RbMgNpBr6 (No. 163)
functional: r²SCAN+rVV10
magnetization: 0.14 T

Mn3CrS8 (No. 166)
functional: r²SCAN+rVV10
fractional change in magnetic moment per fractional change in volume: 0.18
hydrostatic bulk modulus: 28.4 GPa

Ba2SmInSe5 (No. 36)
functional: r²SCAN+rVV10 shifted to the HSE06 gap
RI at 589 nm (along a): 2.81
refractive index along the b axis at 589 nm: 2.67
RI at 589 nm (along c): 2.78

LiMgSeI (No. 160)
functional: r²SCAN+rVV10
ΔH_f: -1.4 eV atom⁻¹

La5In2Sn2 (Cmce)
functional: r²SCAN
mean Bader effective charge Q_B of La: 1.28 e
mean Bader effective charge Q_B of In: -1.58 e
mean Bader effective charge Q_B of Sn: -1.62 e

Ta4Mo3Pt (No. 47)
functional: r²SCAN
ρλ product along the least favorable axis: 13.7 ×10⁻¹⁶ Ω m²

Rb2KNiF6 (No. 139)
functional: HSE06
calculated min. direct gap: 3.09 eV

LiMnUS4 (No. 74)
functional: r²SCAN
mean atomic volume: 22 Å³ per atom